Computed values

crystal; space group; functional; remark; density of states within about 0.4 eV of the Fermi level [states/eV per atom]
ordered V3Sn0.5Si0.5; Pm-3; DFT-PBE; doubtful; 1.133